With DFT-PBEsol, we obtain for the (100) surface of ZrTiO4 [Pmma] (9.7 Å film) a surface energy γ of 0.86 J m⁻².

Calculations on the (001) surface of Cu [Fm-3m] (10.9 Å film) with DFT-PBEsol (remark: doubtful: it includes the strain energy of another functional's geometry) yield a surface energy γ of 1.83 J m⁻². In experiments on Cu (Fm-3m), the mean surface energy is 1.72 J/m² (polycrystal).

With DFT-PBE, we obtain for the (10-10) surface of delafossite InCuO2 [R-3m] (4.8 Å film) a surface energy γ of 1.30 J m⁻².

With DFT-PBE, we obtain for the (11-20) surface plane of SrZn2Sb2 [P-3m1] (9.1 Å film) a surface energy γ of 0.40 J m⁻².

With DFT (LDA), we obtain for the (010) surface of Sc3Al2N5 [Immm] (4.4 Å film) (remark: doubtful: it includes the strain energy of another functional's geometry) a surface energy γ of 1.34 J m⁻².

Calculations on the (100) surface plane of ordered PdGe0.5Si0.5 [Pmn21] (6.9 Å film) with DFT-r2SCAN (remark: doubtful: it includes the strain energy of another functional's geometry) yield a surface energy γ of 1.25 J m⁻².

Calculations on the (110) surface plane of TiMoFe2 [P4/mmm] (8.3 Å film) with DFT (LDA) (remark: doubtful: it includes the strain energy of another functional's geometry) yield a surface energy γ of 2.71 J m⁻².

Calculations on the (110) surface plane of zinc-blende AlSb (6.5 Å film) with RPBE+D3 (remark: doubtful: it includes the strain energy of another functional's geometry) yield a surface energy γ of 0.74 J m⁻².